Q: What does r²SCAN give for Ba2 In2 O3 Sc8 Si2 (I4/mmm)?
A: The shear modulus G is 40 GPa and the Young's modulus E is 97 GPa.